Computed values

r2SCAN+D3(BJ) gives a two-dimensional (2D) nanosheet of BiSbSeTe₂ (space group Cm, #8) (thickness 1 layer) a mean nearest-neighbour (NN) spacing of 2.955 Å, a vertical distance between the top and bottom atoms of 7.398 Å, a unit cell dimension a of 4.233 Å and a lattice parameter b of 22.05 Å.

r²SCAN predicts that the (112̄0) face of AlGa₂InO₆ (space group R3̄, #148) (7.8 Å thick) has a calculated minimum direct band gap of 2.730 eV.